DFT results

| Crystal | Space group | Functional | Remark | Result |
|---|---|---|---|---|
| Al4As2NSb | Pm | GGA-PBE | - | mean atomic volume 21 A^3/atom |
| sodium lanthanum zirconium oxide (NaLaZr2O6) | P4/mmm, tetragonal | r²SCAN | doubtful | harmonic average of the effective mass of holes over crystal directions 1.448 m0 |
| PdAs2 | C2/c | LDA | - | conduction-band effective mass 0.20 m0 |
| BiVAs2Cl2 | P-6m2 | GGA-PBEsol | - | theoretical VBM–CBM gap 0.0 eV |